DFT results

- NbMoPt6 in P-6m2, No. 187, +1% [0001] uniaxial strain: DFT (r2SCAN) mean lateral strain ε_lat -0.276 %